At the r2SCAN meta-GGA level, the I interstitial (Iᵢ) in AlOs [Pm-3m, cubic] (lowest-energy site, I kicks out Al and occupies its site, I coordinated by 8 Os and 7 Al, host Al displaced off-lattice) shows a q_Bader(I) of 0.25 e and a V_Bader(I) of 15.4 Å^3.
At the r2SCAN on r2SCAN+rVV10 geometries level, an I atom (bonded to Hf) of intact adsorbed HfI4 on bare anatase TiO2(101) (coverage 0.86 per nm²) shows a Bader charge on I in the ground state of -0.53 e, a Bader charge of I with the core hole (hole charge included) of 0.11 e and an extra electrons in the adsorbate's Bader volumes with the core hole relative to the ground state (overestimate of charge transfer) of 0.31.
At the r2SCAN on r2SCAN+rVV10 geometries level, an I atom (bonded to H, and to Hf of the surface) of intact adsorbed HI on hydroxylated (-111) surface of monoclinic HfO₂ with 2.3 terminal and 2.3 bridging OH groups per nm² (at a coverage of 0.76/nm²) (remark: at best metastable, as a reacted form is lower) shows a Bader charge on I in the ground state of 0.13 e, a Bader charge of I with the core hole (hole charge included) of 0.61 e and an extra electrons in the adsorbate's Bader volumes with the core hole relative to the ground state (overestimate of charge transfer) of 0.20.
At the r2SCAN on r2SCAN+rVV10 geometries level, an I atom (bonded to Si, and to Si of the surface; one of 2 alike) of intact adsorbed SiH2I2 on bare β-Si₃N₄ (0001) surface (at a coverage of 0.67/nm²) (remark: the surface is metastable, as it has a lower form; at best metastable, as a reacted form is lower) shows a Bader charge on I in the ground state of -0.38 e, a Bader charge of I with the core hole (hole charge included) of 0.10 e and an extra electrons in the adsorbate's Bader volumes with the core hole relative to the ground state (overestimate of charge transfer) of 0.29.